DFT results

## LiBaGaP₂ (#119)
DFT-r2SCAN results
G: 36 GPa
elastic modulus: 89 GPa

## V3(O2)F13 (Pnma)
r2SCAN+U+rVV10 results
G: 10 GPa
elastic modulus: 25 GPa

## SrLaGa3O7 (Cmm2)
DFT-r2SCAN results
G: 47 GPa
elastic modulus: 123 GPa

## Cu₆ZnAl (#225)
DFT-r2SCAN results
G: 41 GPa
elastic modulus: 112 GPa